Computed values

According to r²SCAN, tellurium pentoxide (P21) has a volumetric mass density of 5.58 g cm⁻³, a formation energy with respect to competing phases of -7 meV atom⁻¹ and a crystal binding energy relative to isolated atoms of 3.68 eV per atom. Experiment gives it a density of 5.69 g/cm³.
According to the study of a defect (r²SCAN, against HSE06's band edges), a Co substitutional on Fe (CoFe) in FeAsSe (P21/c) has a defect formation energy at mid-gap under the most favorable growth conditions of 0.33 eV.
According to r²SCAN, YRhAg (Cmcm) has a volume per atom of 20 Å^3/atom.
According to r²SCAN+rVV10, Bi(N3)3 (R-3) has a total magnetic moment per atom of 0.0 μB/atom.
According to r²SCAN+rVV10, an AgZn2F5(100) slab (Cmcm) has a surface energy γ of 0.6 J/m2.
According to r²SCAN, a double perovskite La2ZnPtO6(011) slab has an E_vac − E_VBM of 4.2 eV.
According to HSE, ordered Mg0.8Hg0.2S (I-4) has a calculated direct band gap of 3.43 eV, a volumetric mass density of 3.27 g cm⁻³ and a formation energy with respect to competing phases of 17 meV atom⁻¹.
According to r²SCAN, Ti2Ta4Nb5 (P-1) has a volume per atom of 18 Å^3/atom.
According to r²SCANh, ordered Ga0.5Al0.5N (P3m1) has a volume per atom of 11 Å^3/atom.
At the r²SCAN+U level, a neutral O vacancy (VO) in potassium monoferrite (Immm) (O-rich) shows a formation energy of 3.0 eV.
According to r²SCAN, the (02-21) surface of CoNi (R-3m) has a vacuum work function of 4.7 eV.
At the r²SCAN level, a tricobalt boride(110) slab (Pnma) shows a vacuum work function of 5.0 eV.
At the r²SCAN+U level, TlMoF4 (C2/c) shows a largest atomic magnetic moment of 1.71 μ_B, a magnetisation μ0M of 0.00 T and a ferromagnetic stabilization energy relative to the lowest competing magnetic order of -4 meV per magnetic atom.
According to r²SCAN, NaInS2 (I-42d) has a formation energy of the most stable exchange antisite pair of 2.02 eV.
At the r²SCAN+rVV10 level, K3AuSe2 (R-3c) shows a modulus of rigidity of 8 GPa and a Young's modulus E of 22 GPa.
At the r²SCAN level, a BaPtGe3(112) slab (I4mm) shows a surface energy γ of 0.8 J/m2.
According to r²SCAN, an Al2Ge2O7(11-1) slab (C2/c) has an adsorption energy E_ads of H2O on a surface metal or metalloid cation of -1.72 eV, an adsorption energy E_ads of NH3 on a surface metal or metalloid cation of -1.82 eV and a H2O adsorption energy minus NH3 adsorption energy on a metal/metalloid cation of 0.09 eV.
According to GGA-PBEsol, Ni5B2 (C2/c) has a total magnetic moment per atom of 0.0 μB/atom.
According to r²SCAN, V3MoO6 (R32) has an E_f of -2.4 eV per atom.
At the r²SCAN+rVV10 level, an interstitial Fe atom (Fe_i) in ordered CdTe0.25Se0.75 (P-43m) (remark: may include the filling of a band) shows an Eb of one added Fe atom of -2.75 eV.
At the the study of a defect (r²SCAN, against HSE06's band edges) level, a Fe substitutional on Zr (FeZr) in Zr3O3N2 (Cmcm) shows a defect formation energy at mid-gap under the most favorable growth conditions of 3.41 eV.
At the HSE level, SrH(OH) (P21/m) shows a volume per atom of 14 Å^3/atom.
According to r²SCAN+rVV10, alpha-GeSe (Pnma) has a total magnetic moment per atom of 0.0 μB/atom.
At the r²SCAN level, the (0001) surface of HfMoNi6 (P-6m2) (no spin) shows a surface energy γ of 2.3 J/m2.